DFT results

Compound	Space group	System	Functional	Remark	Theoretical bandgap [eV]	lab value
rhombohedral Fr1 Se2 Y1	R-3m, #166	+0.8% uniaxial strain parallel to [11-20]	HSE	-	2.7	-
wolframite indium tantalate	-	under biaxial strain of +1% in the (001) plane	HSE12s	-	5.7	-
SnPbSi2O8	Cmm2	-	HSE	-	2.8	-
hexagonal Al1 Au1 Ti1	P-6m2, #187	-	HSE	-	0.0	-
Hg7Se5Te2	R-3m	-	r²SCAN	-	0.0	-
Sr2YScNi4Zn2	C222	on the lattice of Sr2YScPt4Zn2	HSE	-	0.0	-
MgHgO2	R-3m	+1% uniaxial strain along [1-100]	HSE	-	3.2	-
wurtzite gallium nitride	P6_3mc, #186	under biaxial strain of +2% in the (11-20) plane	HSE	-	2.8	unstrained GaN (hexagonal, P63mc): band gap 3.5 eV (0 K)
cubic F1 Mg6 N1 Pb1 Sn1	F-43m, #216	-	DFT-LDA	-	0.0	-
orthorhombic Ni1 Ru1 Ta1 Zn1	Pmmm, #47	-	HSE	-	0.0	-
trigonal Ga3 In1 P4	P3m1, #156	-	ωB97X	doubtful: the run may have ended in a false, metastable or unconverged electronic or spin state	6.0	-
rhombohedral Mg2 Se1 Te1	R3m, #160	-	vdW-DF-cx	-	1.9	-